According to DFT (r2SCAN), CaEu3Si2O8 [P-3m1] has a formation energy per atom of -3.21 eV atom⁻¹. Experiment gives Al2Ca2O5 (phase not stated) a formation enthalpy of -704 kcal/mol, or -3.39 eV/atom (298 K). At the hybrid DFT (HSE06) level, Al2Ca2O5 [Ima2, no. 46] shows a formation energy per atom of -3.13 eV atom⁻¹. According to DFT (r2SCAN), Os8V [I4/mmm, no. 139] has a formation energy per atom of 0.07 eV atom⁻¹. At the r2SCAN+U level, CoMn2O6H [Pmn21, no. 31] shows a formation energy per atom of -1.53 eV atom⁻¹. According to DFT (PBE), CoKCs2Cl6 [Fm-3m, no. 225] has a formation energy per atom of -1.48 eV atom⁻¹. According to r2SCAN+D4, (S3F3)(AsF6) [Cm] has a formation energy per atom of -1.63 eV atom⁻¹. At the DFT (r2SCAN) level, SrAg2Ge2 [I4/mmm] shows a formation energy per atom of -0.36 eV atom⁻¹. According to DFT (r2SCAN), KRbSiF6 [P4/nmm, no. 129] has a formation energy per atom of -3.42 eV atom⁻¹. According to r2SCAN+rVV10, Ca3SbCl3 [Pm-3m, no. 221] has a formation energy per atom of -2.19 eV atom⁻¹. At the DFT (r2SCAN) level, IrHfK2O6 [Fmmm, no. 69] shows a formation energy per atom of -1.97 eV atom⁻¹. According to r2SCAN+rVV10, MnZnNCl [P3m1, no. 156] has a formation energy per atom of -0.68 eV atom⁻¹. According to r2SCAN+rVV10, ThI3Br [P41, no. 76] has a formation energy per atom of -1.53 eV atom⁻¹. According to DFT (PBE), ScFeC [P42/mmc] has a formation energy per atom of -0.28 eV atom⁻¹. At the r2SCAN+U level, MnTiB2O6 [R-3, no. 148] shows a formation energy per atom of -2.76 eV atom⁻¹. According to r2SCAN+rVV10, BaNi2F6 [P-31m] has a formation energy per atom of -2.91 eV atom⁻¹. At the DFT (r2SCAN) level, CuLiK2Se2 [P-4m2, no. 115] shows a formation energy per atom of -1.08 eV atom⁻¹. Experimentally, Na3SbO4 (phase not stated) has a formation enthalpy of -352 kcal/mol, or -1.91 eV/atom (298 K). At the hybrid DFT (HSE06) level, Na3SbO4 [P2/c, no. 13] shows a formation energy per atom of -1.67 eV atom⁻¹. At the DFT (PBE) level, AlNiBeN2 [R3m, no. 160] shows a formation energy per atom of -0.65 eV atom⁻¹. According to DFT (r2SCAN), MgNi3GeSe2 [R-3m] has a formation energy per atom of -0.41 eV atom⁻¹. According to DFT (r2SCAN), ReMnCa2O6 [R3, no. 146] has a formation energy per atom of -2.48 eV atom⁻¹. According to r2SCAN+rVV10, SnHgNa2Se4 [I-4, no. 82] has a formation energy per atom of -0.73 eV atom⁻¹. According to DFT (r2SCAN), Co5S4 [P-43m, no. 215] has a formation energy per atom of -0.32 eV atom⁻¹. According to r2SCAN+rVV10, YC6Te2 [P-3m1, no. 164] has a formation energy per atom of -0.37 eV atom⁻¹. At the DFT (r2SCAN) level, LaCu2Ag3 [P6/mmm] shows a formation energy per atom of -0.10 eV atom⁻¹.